DFT results

reaction Ir(cod)(Cp)* + O* → Ir(Cp)* + cyclo[CH(O)CH2CH2CHCHCH2CH2CH]* on Ir(100), cod: 1,5-cyclooctadiene by harmonic transition-state theory on optB88-vdW//rev-vdW-DF2 (remark: the same calculation in rev-vdW-DF2 missed its lab check on barriers; the path may rise further; only an estimate, as no saddle converged) -> 200 °C forward rate constant per site at unit coverages, log10(k/s⁻¹) -6.0, 300 °C forward rate constant per site at unit coverages, log10(k/s⁻¹) -2.7, 400 °C forward rate constant per site at unit coverages, log10(k/s⁻¹) -0.3, log10 of the backward rate constant in site⁻¹ s⁻¹ at 300 °C and unit coverages -25.7
reaction Rh(hfac)(CO)2* + O* → Rh(hfac)(CO)* + CO2* on Rh(111) precovered with 7.6 O per nm², 1.57 nm² cell, hfac: hexafluoroacetylacetonate by harmonic transition-state theory on rev-vdW-DF2 (remark: this method missed its lab check on clean surfaces' barriers; the layer rearranges into a higher form than its reference, and a lower one may exist; the layer has a lower arrangement that the search missed; the search may have missed a lower arrangement of the layer; the barrier may be too low, as DFT didn't follow the whole path; DFT didn't follow the whole path; may be too fast, as any rise to the separated fragments isn't counted) -> 200 °C forward rate constant per site at unit coverages, log10(k/s⁻¹) -0.7, 300 °C forward rate constant per site at unit coverages, log10(k/s⁻¹) 1.7, 400 °C forward rate constant per site at unit coverages, log10(k/s⁻¹) 3.4
Langmuir–Hinshelwood step RuF5* + Al* → RuF4* + AlF* on the (0001) surface of Ru precovered with 13.8 Al per nm², 1.02 nm² of surface per periodic cell by harmonic transition-state theory on optB88-vdW//rev-vdW-DF2 (remark: the same calculation in rev-vdW-DF2 missed its lab check on clean surfaces' barriers; an adsorbed state may be short-lived; it may split as it lands; the surface itself rearranges; the barrier may be too high, as the path starts above the reactants' lowest state; may be too fast, as any rise to the separated fragments isn't counted; further bonds break past the saddle) -> 200 °C forward rate constant per site at unit coverages, log10(k/s⁻¹) 1.6, 300 °C forward rate constant per site at unit coverages, log10(k/s⁻¹) 3.7, 400 °C forward rate constant per site at unit coverages, log10(k/s⁻¹) 5.1
the reaction MoO2Br2* → MoO2Br* + Br* on Mo(321) precovered with 5.4 Al per nm², 1.11 nm² cell by harmonic transition-state theory on r²SCAN+rVV10//rev-vdW-DF2 (remark: the same calculation in rev-vdW-DF2 missed its lab check on clean surfaces' barriers; it may split as it lands; may be too fast, as any rise to the separated fragments isn't counted) -> log₁₀ of the forward rate constant k_f (s⁻¹) at 200 °C 8.0, log₁₀ of the forward rate constant k_f (s⁻¹) at 300 °C 8.9, log₁₀ of the forward rate constant k_f (s⁻¹) at 400 °C 9.5